Computed values

compound, space group, system, functional, result, expt.
SrPdAg4 intermetallic, "P-6m2, no. 187", "platinum-on-palladium substitution, 1 in 6", r2SCAN+D3(BJ)-ATM, density of states within about 0.4 eV of the Fermi energy 0.284 states/eV per atom, -
SrCrNiP2, I-4m2, "neutral Sr vacancy, 25-atom cell", PBEsol, density of states within about 0.4 eV of the Fermi energy 0.551 states/eV per atom; spin polarization around the Fermi energy -14.86 %; M_tot per cell 4.954 μB; largest local magnetic moment (spin contribution) 1.082 μB, -
Ba2SrCa, P4/mmm, "Y substituting for Sr, 1 in 8", BLYP, density of states within about 0.4 eV of the Fermi energy 1.327 states/eV per atom, -
FePt2Ni8, -, "(100) film, about 12 Å thick (on the ordered crystal's own axes), with Pd for the outermost Pt", PBEsol, density of states within about 0.2 eV of the Fermi energy 1.153 states/eV per atom; spin polarization around the Fermi energy -69.17 %; largest local magnetic moment (spin contribution) 2.815 μB, -
zinc-blende ZnS, F-43m, "Pt substituting for Zn, 1 in 16", r2SCAN, M_tot per cell 2 μB; largest local magnetic moment (spin contribution) 0.855 μB, -
strontium copper germanide SrCu3Ge2, "C2/m, no. 12", "(100) slab, 21.3 Å film", r2SCAN+D3(BJ)+SOC, workfunction 3.85 eV, -
theta-Al2O3, -, "germanium-on-aluminum substitution (4-fold site), 1 in 24", GW (G₀W₀@HSE06), calculated largest energy gap near the Fermi level 3.791 eV; calculated energy gap between occupied and unoccupied states 2.812 eV, "undoped Al2O3 (θ, C2/m): band gap = 7.4 eV"
(100) ordered In0.4Al0.6P0.4As0.6 surface, "C2, no. 5", 13.6 Å film, r2SCAN, electron affinity (EA) 3.43 eV, -
(110) cubic BAs surface, -, 6.8 Å film, LAK, electron affinity (EA) 4.65 eV, -
MoIr8 intermetallic, "I4/mmm, no. 139", "(100) slab, 8.1 Å film", HSE06, calculated Eg 0.00 eV, -
Pt2Pd3Cu intermetallic, "P4/mmm, no. 123", -, PBEsol, V/N 14.2 Å3/atom, -
Ru3CuAl8, Immm, "(010) surface, 8.3 Å film", r2SCAN+SOC, density of states within about 0.2 eV of the Fermi energy 0.271 states/eV per atom, -